- rhombohedral Ga7Te10 [R32, no. 155], Sb replacing Te (Sb_Te): the study of a defect (r2SCAN+rVV10, against HSE06's band edges) ΔHf of the defect at EF = E_VBM + Eg/2 in its most favorable growth limit 0.70 eV
- MgCd2ZnSe4 [I-4], K on Zn's site: the study of a defect (r2SCAN+rVV10, against HSE06's band edges, with one trapped carrier's self-interaction removed) ΔHf of the defect at EF = E_VBM + Eg/2 in its most favorable growth limit 1.98 eV, defect formation energy at mid-gap on the lowest-energy site under the most favorable growth conditions 1.98 eV